Simulation summary

Crystal	Case	Theory	Remark	Energy barrier for the surface reaction from the adsorbed initial state [eV]
H-elimination step cyclo[CCCH₂CHCHCHCHCH]* → cyclo[CCCH₂CHCCHCHCH]* + H* on an Rh(100) slab	-	rev-vdW-DF2	this method missed its lab check	0.52
*Ru(CO)₅ → *Ru(CO)₄ + *CO on Ru(0001) (CO precoverage 7.5 nm⁻²)	1.59 nm² surface supercell	rev-vdW-DF2	this method missed its lab check on clean surfaces' barriers; a ligand is bound by another atom than usual; an adsorbed state may be short-lived; the saddle has no imaginary mode on a rigid slab	0.31